DFT results

Calculations on Cd₂SeTe (No. 123) with r²SCAN yield a crystal density of 6.957 g/cm3, a mean nearest-neighbor separation of 2.952 Å, a unit-cell edge length a of 4.174 Å, a lattice parameter c of 5.910 Å and a ⟨d⟩ from the Cd site to its 6 NNs of 2.953 Å. With PBEsol, we obtain for GdGa₃O₆ (No. 8) a crystal density of 6.344 g/cm3, a mean nearest-neighbor separation of 1.902 Å, a unit-cell edge length a of 12.63 Å, a cell length b of 3.232 Å, a lattice parameter c of 6.035 Å and a lattice parameter β (conventional cell) of 100.7 °. With PBEsol, we obtain for B2 YCu a crystal density of 6.302 g/cm3, a mean nearest-neighbor separation of 2.966 Å, a unit-cell edge length a of 3.425 Å and a ⟨d⟩ from the Cu site to its 8 NNs of 2.966 Å. In the lab, it shows a = 3.476 Å (CsCl type, 298 K). Calculations on KLi₂PS₄ (No. 121) with PBE yield a crystal density of 2.011 g/cm3, a mean nearest-neighbor separation of 2.318 Å, a unit-cell edge length a of 6.509 Å, a lattice parameter c of 8.272 Å and a ⟨d⟩ from the Li site to its 4 NNs of 2.539 Å. With PBE, we obtain for ScY2AlO6 (R3) a crystal density of 4.638 g/cm3, a mean nearest-neighbor separation of 2.039 Å, a unit-cell edge length a of 5.482 Å, a lattice parameter c of 14.27 Å and a ⟨d⟩ from the Y site to its 6 NNs of 2.283 Å. Calculations on TaPtS2Se2 (P-3m1) with PBE+D3(BJ) yield a crystal density of 8.433 g/cm3, a mean nearest-neighbor separation of 2.494 Å, a unit-cell edge length a of 3.512 Å, a lattice parameter c of 11.03 Å and a ⟨d⟩ from the Ta site to its 6 NNs of 2.605 Å. With PBEsol, we obtain for Na2TaNbO6 (R-3) a crystal density of 5.822 g/cm3, a mean nearest-neighbor separation of 2.064 Å, a unit-cell edge length a of 5.498 Å, a lattice parameter c of 13.59 Å and a ⟨d⟩ from the Na site to its 3 NNs of 2.406 Å. Calculations on PtGeSeTe (No. 123) with r²SCAN yield a crystal density of 9.242 g/cm3, a mean nearest-neighbor separation of 2.761 Å, a unit-cell edge length a of 3.905 Å, a lattice parameter c of 5.587 Å and a ⟨d⟩ from the Pt site to its 6 NNs of 2.772 Å. With LDA, we obtain for Ge₃SiS₈ (No. 166) a crystal density of 3.821 g/cm3, a mean nearest-neighbor separation of 2.341 Å, a unit-cell edge length a of 6.812 Å, a lattice parameter c of 16.30 Å and a ⟨d⟩ from the Ge site to its 6 NNs of 2.393 Å. With PBEsol, we obtain for SnVSe₄ (No. 7) a crystal density of 6.077 g/cm3, a mean nearest-neighbor separation of 2.559 Å, a unit-cell edge length a of 6.933 Å, a cell length b of 6.018 Å, a lattice parameter c of 6.408 Å and a lattice parameter β (conventional cell) of 97.14 °. With LDA, we obtain for AuAgSn2 (P-3m1) a crystal density of 10.29 g/cm3, a mean nearest-neighbor separation of 2.775 Å, a unit-cell edge length a of 4.292 Å, a lattice parameter c of 5.487 Å and a ⟨d⟩ from the Ag site to its 8 NNs of 2.829 Å. With PBEsol, we obtain for LaBiRu₂O₆ (No. 123) a crystal density of 8.846 g/cm3, a mean nearest-neighbor separation of 2.119 Å, a unit-cell edge length a of 3.918 Å, a lattice parameter c of 7.898 Å and a ⟨d⟩ from the Ru site to its 6 NNs of 1.967 Å.